Computed values

| Compound | Symmetry | Theory | Result |
|---|---|---|---|
| Al2GaInSb4 | P222 | r2SCAN | V/N 25 Å³/atom |
| C5H5N3O | P-1 | rVV10 | lowest ω_opt(Γ) (< 0 if imaginary) 57.77 cm^-1 |